{"formula": "MFM capacitor at V = 0 (film: Pca21 Hf0.5Zr0.5O2 (001), both electrodes: Mo (110))", "case": "8 cation planes thick, ordered alloy, bcc Mo strained to fit the film, abrupt single-domain model, polarization counted from cubic fluorite, with 1/2 O removed and 1/2 N added for each outermost cation at its top interface, polarized away from the top interface", "xc": "RPBE on r2SCAN+rVV10 geometries", "remark": "not checked against measurements; includes any change in the interface's reconstruction", "energy change from the stoichiometric interface (relative to O2 and N2 at 0 K, uncorrected) [eV per O replaced]": 2.11}